At the HSE06 hybrid DFT level, tetragonal rubidium calcium fluoride (Rb$_2$CaF$_4$) (I4/mmm, No. 139) shows a calculated E$_g$ of 8.1 eV.